Simulation summary

Task: estimate the r2SCAN result for TaTiC₂ (space group No. 166).
Answer: shear modulus 223 GPa and Young's modulus 536 GPa

Q: What does r2SCAN give for La3YW4B16 (space group Pm)?
A: The volume is 11.3 Å³/atom.

Q: What does r²SCAN+rVV10 give for Si2TeS (space group P1)?
A: The volume is 26.1 Å³/atom.

Task: estimate the r2SCAN result for Al₂NiDy₂Ca₂Sr₂O₁₁ (space group No. 12).
Answer: energy of formation -3.20 eV/atom

Task: estimate the r2SCAN result for Cs₇B₁₂H₁₂ (space group No. 166).
Answer: volume 25.7 Å³/atom

Task: estimate the r²SCAN+U result for Cu2MgNb2O8 (space group C2/m).
Answer: net moment 0.00 μB/atom

Q: What does r²SCAN with independent particles and HSE06's gap, at 589 nm give for Hf₂CaO₅ (space group No. 14)?
A: The birefringence at 589 nm, if that lies below the direct gap is 0.024 and the refractive index at 589 nm, if that lies below the direct gap is 2.10.

Task: estimate the r²SCAN+rVV10 result for ErTlSe₂ (space group No. 166).
Answer: shear modulus 28 GPa and Young's modulus 71 GPa

Q: What does r²SCAN+rVV10 give for Cu₂CaSi₂ (space group No. 139)?
A: The shear modulus is 62 GPa and the Young's modulus is 155 GPa.

Task: estimate the r2SCAN result for Si20BC18N (space group Pmm2).
Answer: density 3.21 g/cm³, energy above competing phases 38 meV/atom and cohesive energy 6.34 eV/atom

Q: What does r2SCAN give for V₂MgN₃ (space group No. 194)?
A: The energy of formation is -1.20 eV/atom.

Q: What does r²SCAN+D4 give for ordered W₀.₅Mo₀.₅S₂ (space group No. 51) (temperature: 300)?
A: The lattice thermal conductivity in its best direction at 300 K by the Boltzmann equation in r2SCAN is 100.88 W/(m K), the mean lattice thermal conductivity with one isotope of each element at 300 K by the Boltzmann equation in r2SCAN is 66.37 W/(m K), the share of the heat-carrying phonons' scattering that is by four-phonon collisions at 300 K by the Boltzmann equation in r2SCAN is 2.2 %, the free path beyond which half of the heat is carried at 300 K by the Boltzmann equation in r2SCAN is 183.9 nm, the lattice thermal conductivity along a at 300 K by the Boltzmann equation in r2SCAN is 3.00 W/(m K) and the lattice thermal conductivity along b at 300 K by the Boltzmann equation in r2SCAN is 100.88 W/(m K).

Q: What does r2SCAN give for the (111) surface of Mg5Ag2Sb4 (space group I-42m)?
A: The surface energy is 0.47 J/m2.

Task: estimate the r²SCAN+rVV10 result for the (110) surface of HgCd3Te4 (space group P-43m).
Answer: surface energy 0.34 J/m2

Task: estimate the r²SCAN+rVV10 result for the (0001) surface of PbSb2Te4 (space group R-3m).
Answer: ionization energy 5.28 eV

Task: estimate the rev-vdW-DF2 result for InY₃N₂ (space group No. 194).
Answer: density 6.03 g/cm³, energy above competing phases 28 meV/atom and states at Fermi level 0.34 per eV per atom

Q: What does r2SCAN give for Pb₃LaO (space group No. 129)?
A: The volume is 27.2 Å³/atom.

Q: What does r2SCAN give for CdHfLiB₃ (space group No. 164)?
A: The phonon-limited resistivity at 300 K is 19.9 μΩ cm.

Task: estimate the r2SCAN result for Ba₂KSb₂O₇ (space group No. 139).
Answer: energy of formation -2.14 eV/atom

Task: estimate the r²SCAN+DMFT at 600 K with no U on the anions and a fixed double counting, paramagnetic result for CuC₅O₂N₂H₃Br (space group No. 26) (double counting: fixed, kelvin: 600, wavelength: 633).
Answer: energy of the lowest plasmon by DMFT, for the best-conducting or the mean polarisation 1.22 eV

Task: estimate the r²SCAN+D4 result for Sc₃N₂ (space group No. 164).
Answer: energy of formation -1.81 eV/atom

Q: What does HSE06 give for Ba5Nd3F19 (space group R3m) (remark: 4f levels left out)?
A: The calculated band gap is 8.93 eV.

Task: estimate the r²SCAN+rVV10 result for wurtzite BeTe (space group No. 186).
Answer: density 5.03 g/cm³ and cohesive energy 3.64 eV/atom
In the lab, BeTe (F-43m) shows a cohesive energy of 661 kJ/mol (heats of formation). In the lab, BeTe (zincblende, F-43m) shows a density of 5.09 g/cm³ (calculated (X-ray) density).

Task: estimate the r2SCAN result for BeSi₂ (space group No. 63).
Answer: volume 16.4 Å³/atom

Q: What does rev-vdW-DF2 give for WSiP₃ (space group No. 164)?
A: The net moment is 0.00 μB/atom.

Task: estimate the r2SCAN result for orthorhombic NiGe.
Answer: density 8.20 g/cm³, energy above competing phases -38 meV/atom, cohesive energy 4.52 eV/atom and states at Fermi level 0.29 per eV per atom

Q: What does HSE06 give for PtIrTaTiGe₂ (space group No. 26)?
A: The net moment is 0.00 μB/atom.

Task: estimate the r²SCAN+rVV10 result for InNdO₃ (space group No. 185) (remark: 4f moments left out).
Answer: net moment 0.00 μB/atom

Task: estimate the r2SCAN result for the (10-1) surface of Mg₂SbN (space group No. 10) (remark: perhaps lowered by a distortion).
Answer: surface energy 0.51 J/m2

Task: estimate the AMSET without the carriers' screening of phonons (r²SCAN's bands fitted to HSE06's, with spin-orbit coupling) result for Sn₃Cd₂O₈ (space group No. 12) (temperature: 900, bands: hse06, carriers: electrons, doping: 19).
Answer: mobility of electrons at 900 K by AMSET 19 cm²/(V s), mobility of electrons at 900 K by AMSET along the second-best axis 19 cm²/(V s), share of polar phonons in the pure crystal's scattering of electrons at 900 K 98 %, rate at which polar phonons scatter electrons in the pure crystal at 900 K 332.1 per ps, mobility with 10¹⁹ electrons per cm³ at 900 K by AMSET 17 cm²/(V s) and conductivity with 10¹⁹ electrons per cm³ at 900 K by AMSET 27 S/cm

Task: estimate the r2SCAN result for Zn₂Pt₄Ca₂Sr₃P₆ (space group No. 164).
Answer: energy above competing phases 20 meV/atom

Q: What does a fit to the RPA's screening (on r²SCAN's bands) give for Sr2Hf3O8 (space group C2/m)?
A: The inverse range of the screening is 1.39 Å⁻¹.